DFT results

chromium nickel boride Cr$_2$NiB$_2$ [#71], Co-on-Ni substitution (CoNi), 1/7 substitution by DFT (r2SCAN) → substitution energy E$_{sub}$ 0.16 eV